Computed values

* rhombohedral ordered Cd0.5Hg0.5S (R3m), ε_[11-20] = +1%, uniaxial: PET-MAD-S 1.6 (machine-learned potential) lowest Γ-point phonon frequency excluding acoustic modes (imaginary reported as negative) 25.90 cm⁻¹
* rhombohedral Ag2Ge2O3 (R-3m), pressurized to 3 GPa: DFT (PBEsol) lowest Γ-point phonon frequency excluding acoustic modes (imaginary reported as negative) -124.1 cm⁻¹